Formula; Space group; Case; Method; Remark; Electronic DOS in a window of about ±0.4 eV centered on the Fermi energy [states/eV per atom]
trigonal PtTe₂; P3̄m1; -; DFT (PBE); doubtful; 0.380
monoclinic Nb₃S₂O₂; Pm; P_S (site 3 of 4), 25% P doping; DFT (PBE); -; 0.464